Calculated properties

An O atom (bonded to 2 Ga and 2 Zn at 1.94 to 2.08 Å) in amorphous InGaZnO4 (defect-free, quenched sample 6) was studied in r²SCAN (remark: such values missed their lab check; a learned potential made the glass), where its ¹⁷O NMR quadrupolar coupling parameter C_Q equals -1.87 MHz and its quadrupolar asymmetry parameter η<sub>Q</sub> equals 0.14.